Task: estimate the r2SCAN+rVV10 on rescaled PBEsol geometries result for the solute Au on the (111) surface of Ni in Fm-3m (unreconstructed, with the B step (close-packed, with a triangular microfacet), on the vicinal (332) surface with terraces 11.3 Å wide, one Au per 7.3 Å of step, with Au in place of a top-layer Ni atom at the step's foot).
Answer: Au site moment, m(Au) 0.0 μ_B